Computed values

gas-phase reaction TaF4(NEt2) → TaF3(NEt2) + F; PBE0-D3(BJ); Ta-F internuclear distance to the outgoing ligand in the undissociated reactant: 1.889 angstrom; total Mayer-Wiberg bond order to the leaving ligand: 0.76; compliance-based force constant of the bond that breaks: 398 N/m; net Bader charge on the leaving group in the reactant: -0.69 e; electronic dissociation energy to frozen fragments: 669 kJ/mol